We ran rev-vdW-DF2 on the HCOOH* → HCOO* + H* step on the (0001) facet of Ru precovered with 2.9 TMM per nm² (1.02 nm² cell, tmm: trimethylenemethane) (remark: this method missed its lab check on clean surfaces' barriers; the barrier may be too high, as the path starts above the reactants' lowest state; any barrier to entering the layer is left out) and found that its energy of the transition state relative to the gas-phase reactant is -0.08 eV.